{"compound": "CaMgNi4", "space_group": "F-43m, No. 216", "method": "r2SCAN", "bulk modulus B [GPa]": 117}
{"compound": "LiCuInGaTe4", "space_group": "I-4, No. 82", "method": "r2SCAN+rVV10", "bulk modulus B [GPa]": 41}